DFT results

| Crystal | Space group | Case | Method | m_Au at the TS [Bohr magnetons] | Transition-state relaxation volume [Å³] | Closest Au-Al contact in the saddle-point configuration [Å] | Closest Au-Ta contact in the saddle-point configuration [Å] |
|---|---|---|---|---|---|---|---|
| Ta2AlC | P63/mmc | Au migration by the interstitial mechanism | r2SCAN meta-GGA | 0 | 15.6 | 2.32 | 2.62 |